Calculated properties

the first intermediate in the aqueous cleavage of the Ga-As bond of Ga(OH)2(H2O)-AsH2 (a cluster model of GaAs) by HF2⁻, 3 further explicit waters, etchant at 1 mol/L, a path on which the metal first binds the new group; at this point: with the bond whole and a new group other than water on the metal by ωB97M-V/SMD//B3LYP-D4 -> WBI of the Ga–As bond to the leaving group 0.98, IAO charge on the central Ga atom 1.10 e, net atomic charge of the leaving As from IAO population analysis -0.12 e, Wiberg bond order (WBO) of the new gallium–fluorine bond 0.51
the first transition state in the aqueous cleavage of the Ga-As bond of Ga(OH)2(H2O)-AsH2 (a cluster model of GaAs) by acid hydrolysis with H3O⁺, 1 further explicit water, etchant at 1 mol/L, hydrolysis; at this point: H transfer by ωB97M-V/SMD//B3LYP-D4 -> WBI of the Ga–As bond to the leaving group 0.82, IAO charge on the central Ga atom 1.17 e, net atomic charge of the leaving As from IAO population analysis 0.11 e
intermediate in the aqueous cleavage of the Ga-As bond of Ga(OH)2(H2O)-AsH2 (a cluster model of GaAs) by acid hydrolysis with H3O⁺, no further explicit waters, etchant at 1 mol/L, hydrolysis; at this point: with the bond whole and no new group other than water on the metal by ωB97M-V/SMD//B3LYP-D4 -> WBI of the Ga–As bond to the leaving group 0.73, IAO charge on the central Ga atom 1.24 e, net atomic charge of the leaving As from IAO population analysis 0.42 e
the first transition state in the aqueous cleavage of the Ga-As bond of Ga(OH)2(H2O)-AsH2 (a cluster model of GaAs) by H3PO4, 2 further explicit waters, etchant at 1 mol/L, a path on which the metal first binds the new group; at this point: Ga-O forms by ωB97M-V/SMD//B3LYP-D4 -> WBI of the Ga–As bond to the leaving group 1.01, IAO charge on the central Ga atom 1.04 e, net atomic charge of the leaving As from IAO population analysis -0.07 e, Wiberg bond order (WBO) of the forming gallium–oxygen bond 0.12